Computed values

formula & space group & system & theory & remark & magnetic moment [μ_B/atom] \\
\hline
(001)-oriented VIr2 surface & I41/amd & 5.8 Å film & r2SCAN & - & 0.34 \\
Sc5CoAg4 & P4/mmm & (101) surface, 9.6 Å film & r2SCAN & - & 0.03 \\
perovskite NaCoF3 & - & - & HSEsol & not the ground state & 0.60 \\
(100)-oriented Mg4MnSTe4 surface & I-4 & 4.9 Å film & HISS & - & 0.50 \\